DFT results

[r²SCAN on HSE06 geometries] sinoite (disilicon dinitride oxide), Zn replacing Si (Zn(Si)), charge 0, spin 1, about C1 symmetry, nucleus: Si with 1 O at 1.62 Å and 3 N at 1.71 to 1.74 Å, 1.74 Å from the atom with the most spin, mean of 2 alike (remark: the isotropic part lacks core polarization): A_iso(²⁹Si) = 12.9 MHz, anisotropic ²⁹Si hyperfine constant b (A∥ = a + 2b) = 0.12 MHz
[DD-PBE0 on HSE06 geometries] zincblende GeSi (space group #216), silicon–germanium divacancy (V(Si)–V(Ge)), an ordered alloy, charge -2, spin 1, about Cs symmetry, nucleus: Si with 3 Ge at 2.41 to 2.51 Å, 4.33 Å from the atom with the most spin, mean of 2 alike (remark: the isotropic part lacks core polarization): A_iso(²⁹Si) = -25.4 MHz, anisotropic ²⁹Si hyperfine constant b (A∥ = a + 2b) = -1.96 MHz
[DD-PBE0 on HSE06 geometries] c-elemental silicon, Nb interstitial (Nb(i)), charge +2, spin 3/2, about Td symmetry, nucleus: Si with 4 Si at 2.36 Å, 9.73 Å from the atom with the most spin, mean of 12 alike (remark: sensitive to the k-mesh; the isotropic part lacks core polarization): A_iso(²⁹Si) = -0.85 MHz, anisotropic ²⁹Si hyperfine constant b (A∥ = a + 2b) = -0.16 MHz
[r²SCAN on HSE06 geometries] 4H-carborundum, Si-site vacancy complexed with F replacing C (V(Si)–F(C)), 4H polytype, charge +1, spin 1, on the hexagonal site of Si and the quasi-cubic site of C, about Cs symmetry, nucleus: Si with 4 C at 1.83 to 1.90 Å, 1.83 Å from the atom with the most spin, mean of 2 alike, the lower in isotropic coupling's size of 2 such (remark: the isotropic part lacks core polarization): A_iso(²⁹Si) = 9.98 MHz, anisotropic ²⁹Si hyperfine constant b (A∥ = a + 2b) = -0.57 MHz
[DD-PBE0 on HSE06 geometries] low quartz (silicon(IV) oxide), Cu interstitial (Cu(i)), charge +2, spin 1/2, about C1 symmetry, nucleus: Si with 4 O at 1.57 to 1.69 Å, 2.76 Å from the atom with the most spin, the lower in isotropic coupling's size of 2 such (remark: the isotropic part lacks core polarization): A_iso(²⁹Si) = 2.79 MHz, anisotropic ²⁹Si hyperfine constant b (A∥ = a + 2b) = -0.57 MHz
[PBEsol on HSE06 geometries] β-trisilicon tetranitride, H interstitial complexed with Mg replacing Si (H(i)–Mg(Si)), charge 0, spin 1/2, about Cs symmetry, nucleus: Si with 4 N at 1.74 Å, 3.3 Å from the atom with the most spin, mean of 2 alike (remark: the isotropic part lacks core polarization): A_iso(²⁹Si) = 3.98 MHz, anisotropic ²⁹Si hyperfine constant b (A∥ = a + 2b) = -0.37 MHz